## amorphous Ni3Si, melt-quenched, begun with parallel moments
DFT (PBEsol) results
remark: one sample is partly crystalline; a learned potential made the glass
mean on-site moment magnitude: 0.00 μ_B
peak magnitude of the atomic magnetic moments: 0.00 μ_B

## ruthenium aluminide (space group Pm-3m, cubic), randomly placed Al vacancies, starting from ferromagnetic order, with defects on 24% of aluminum positions, or 11.8 out of 100 sites in the crystal
LDA on PBEsol geometries results
remark: relaxed without spin
site-averaged absolute magnetic moment: 0.00 μ_B
highest absolute value of the atom-resolved magnetic moments m_i: 0.00 μ_B

## Al3Ti (space group I4/mmm), antisite disorder, D022 structure, long-range order parameter 0.89, where 1 is ordered and 0 random, begun with parallel moments
DFT (PBEsol) results
remark: relaxed without spin
site-averaged absolute magnetic moment: 0.00 μ_B
highest absolute value of the atom-resolved magnetic moments m_i: 0.01 μ_B

## cobalt (space group P63/mmc, hexagonal), randomly placed interstitial O atoms, defect-to-lattice-site ratio 3.1:100, initial spin moments aligned parallel
LDA on PBEsol geometries results
site-averaged absolute magnetic moment: 1.47 μ_B
highest absolute value of the atom-resolved magnetic moments m_i: 1.64 μ_B